PET-OMAD-S (machine-learned potential) predicts that K₂HI (P4/mmm) (remark: doubtful: the cell and its end members may not have kept one structure) has an energy of mixing from KI and KH in the Fm-3m structure of 108.0 meV/atom. LDA predicts that K4H3I (Pm-3m) (remark: doubtful: the cell and its end members may not have kept one structure) has an energy of mixing from KI and KH in the Fm-3m structure of 152.4 meV/atom.